A neutral Zr vacancy defect in Sc₃ZrN₄ (scandium zirconium nitride) (Cmmm) (periodic cell with 32 atoms) was studied in BEEF-vdW, where its electronic DOS in a window of about ±0.4 eV centered on the Fermi energy equals 0.027 states/eV per atom.

Within optB86b-vdW, Bi₃SbSeTe₅ (R3m) is found to have a calculated widest DOS gap near the Fermi level EF of 0.391 eV and a calculated E_gap (HOMO-LUMO) of 0.391 eV.

The (112̄0) surface of Fr-Zn-Bi compound FrZnBi (P6̄m2) (film thickness 7.0 Å) was studied in optPBE-vdW, where its ionization energy equals 3.6 eV.

Within HSE, the (001) surface of In2HfCl2Br4 (C2/m) (6.0 Å film) is found to have a mean nearest-neighbour distance of 2.694 Å, a slab thickness d between the centres of the outermost atoms of 3.688 Å and a smallest interatomic separation of 2.408 Å.

The (1 0 0) surface of Hg₅S₂Se₂Te (I4̄m2) (film thickness 4.3 Å) was studied in r²SCAN, where its ionization energy equals 5.3 eV.

Within HSE, Ag₂STe₂ (C2/m) (remark: doubtful: it includes the strain energy of another functional's geometry) is found to have an E_f of 0.0 eV/atom.

Within HSE, the (101̄1) surface of Mn-Pt-Sn compound MnPt₂Sn₄ (R3̄m) (film thickness 11.1 Å) (remark: doubtful) is found to have a spin polarization near the Fermi level of -3.39 %.

An In-for-Sn substitution (site 6 of 7) in GeSi₆Sn₇ (R3m) (1 in every 21 substituted) was studied in r2SCAN+SOC, where its electronic DOS in a window of about ±0.4 eV centered on the Fermi energy equals 0.116 states/eV per atom.